DFT results

At the r²SCAN level, bcc Mo Σ5 (001) twist grain boundary containing Ca (solute at the Mo site with the most free volume, 1 atom per 0.99 nm²) (remark: this method missed its lab check) shows a ΔE_seg (bulk Mo substitutional reference, negative = exothermic segregation) of -1.15 eV.